DFT results

Task: estimate the HSE06 result for substitutional bismuth paired with substitutional selenium in diamond cubic Si (charge 0, spin 1/2, about C3v symmetry, nucleus: Bi with 3 Si at 2.62 to 2.63 Å and 1 Se at 3.16 Å, part of the defect, 3.86 Å from the atom with the most spin) (remark: probably depends on the cell's size; rough, as it's sensitive to the k-mesh; the isotropic part lacks core polarization).
Answer: isotropic hyperfine constant a_iso of bismuth-209 235 MHz and b for ²⁰⁹Bi (A∥ = a + 2b) 1.62 MHz